Calculated properties

Compound  System  Method  Remark  Infrared intensity (per cell, field normal to the surface) [km/mol]
(101)-oriented alpha-cristobalite SiO2 with 4.9 Q3 Si-OH surface sites per nm²  band of the antisymmetric Si-Cl stretch of Cl bonded to Si (mixed with the skeletal bend at Si bonded to C, two Cl and O; one mode per cell) at the reacting site after the step O-H* + Si(nPr)Cl3 → O-Si(nPr)Cl2* + HCl, lateral cell size 1.6 nm²  rev-vdW-DF2  not checked against measurements; the product may have lower forms  4.3